First-principles data

| Formula | Space group | System | Theory | Remark | Result |
|---|---|---|---|---|---|
| La2AgSi | P21/m | - | r2SCAN | - | shortest interatomic contact 2.837 Å |
| Ag6InSb | P4/mmm, no. 123 | Li_Ag defect (next to 8 Ag, 2 In and 2 Sb), substitution level 1/24 | HISS | - | D(E) averaged from about 0.4 eV below to about 0.4 eV above E_F 0.220 states/eV per atom |
| Ge6Si5C | Cm, no. 8 | - | PET-OMat-S (machine-learned potential) | - | G_Hill 53.17 GPa; Hill-averaged Young's modulus 130.0 GPa; Γ-point frequency of the computational cell's topmost phonon branch 541.9 1/cm; Hill-averaged Poisson ratio 0.223; empirical-model Hv 8.028 GPa; polycrystalline longitudinal elastic wave velocity v_l 6.077 km s⁻¹ |
| MgZrAl | - | (10-10) slab, about 14 Å thick, orientation given in the ordered crystal's axes, with indium in place of the outermost aluminum | HSE06 | - | calculated energy gap 0.00 eV |
| La2RuFeSi4 | Amm2 | (010) surface, 8.4 Å film | HSE06 | - | total magnetic moment per atom 0.21 Bohr magnetons per atom |
| TaW3S4Se4 | Cm | - | MS2 | - | D(E) averaged from about 0.4 eV below to about 0.4 eV above E_F 0.270 states/eV per atom |
| L12 Pt3Sn | Pm-3m, no. 221 | (3 1 1) surface, t_film = 6.0 Å | vdW-DF2 | - | D(E) averaged from about 0.2 eV below to about 0.2 eV above E_F 0.684 states/eV per atom |
| CaAl3Ge | P1 | Sr substituting for Ca, 1 in 5 | HSE12 | - | D(E) averaged from about 0.4 eV below to about 0.4 eV above E_F 0.346 states/eV per atom |
| CaAl2Si2-type BaMg2As2 | P-3m1, no. 164 | (11-20) surface, t_film = 13.4 Å | LDA | doubtful: it includes the strain energy of another functional's geometry | surface energy 0.88 J m⁻² |
| Ba2Pd4InSn3 | C222, no. 21 | Zn_Pd defect (site 2 of 3), substitution level 1/12 | PBEsol | - | substitution energy E_sub 0.68 eV |
| L10 VPt | - | (1 1 0) surface, t_film = 17.0 Å | MEAM (force field) | - | surface energy 2.77 J m⁻² |
| CaGaBSnO6 | R3, no. 146 | - | r2SCAN | - | volume 12.0 Å^3/atom |